Calculated properties

V3Ru2Au2 (I4/mmm) was studied in r²SCAN, where its G-modulus equals 68 GPa and its Young modulus equals 180 GPa.
Within r2SCAN+rVV10, Ag15GaSn7TcSe8S16 (P1) is found to have a G-modulus of 11 GPa and a Young modulus of 31 GPa.